monoclinic HfO2 (P21/c), Sc on Hf's site next to Si on Hf's site, charge -1, atom: O with 1 Si at 1.63 Å, 1 Hf at 2.04 Å and 1 Sc at 2.17 Å, 1.6 Å from the defect
functional: PBEsol ΔSCF on r2SCAN geometries
remark: such values missed their lab check
O 1s binding energy shift with respect to the corresponding site in the pristine bulk: 0.56 eV
O 1s core-level binding energy shift relative to the average over O sites in the perfect crystal: 0.33 eV

InGaZnO₄ (amorphous, 6.9 surface OH per nm²), O atom (in C2H7O3Sn; bonded to C and Sn, and to In of the surface) of the adsorbed product of the step O-Sn(OMe)3* + H2O → O-Sn(OH)(OMe)2* + MeOH (earlier: Sn(OMe)4 monomer binds at O-H and loses OMe as MeOH), θ = 0.86 nm⁻²
functional: PBEsol ΔSCF on r2SCAN+rVV10 geometries
remark: not checked against measurements; one small patch, and a learned potential made the glass; the surface is metastable, as it has a lower form; the product may have lower forms
core-level O 1s binding-energy shift (relative to O bonded to C and Sn in gaseous Sn(OMe)4): -0.90 eV

HfSiO4 (I41/amd), F on O's site next to a vacancy of O, charge +3, atom: O with 2 Si at 1.70 to 1.72 Å and 2 Hf at 2.35 to 2.52 Å, 1.7 Å from the defect
functional: PBEsol ΔSCF on r2SCAN geometries
remark: such values missed their lab check
O 1s binding energy shift with respect to the pristine bulk: 2.84 eV

amorphous In-Zn oxide (In:Zn = 5:1), O atom (neighbours In at 2.09 Å (which has 5 O), In at 2.12 Å (6 O), In at 2.20 Å (5 O), In at 2.39 Å (5 O); 2.7 Å from the defect) at interstitial H (charge -1; as H on metal; nearest metals In at 1.8 Å, In at 2.3 Å, In at 2.4 Å, In at 3.6 Å and In at 3.7 Å)
functional: r2SCAN ΔSCF
remark: not checked against measurements; a learned potential made the glass; usually not the lowest form at this charge; includes a lasting rearrangement of the glass; without the cell's charged background, about 0.2 eV higher per unit of positive charge
O 1s core-level shift (CLS) from the mean O binding energy in the pristine film: 0.39 eV